First-principles data

crystal & space group & theory & average of the 10 shortest interatomic distances from the Hf site [Å] \\
\hline
Cu$_{2}$HfTe$_{3}$ & P2$_{1}$/m & r²SCAN+D3(BJ) & 2.921 \\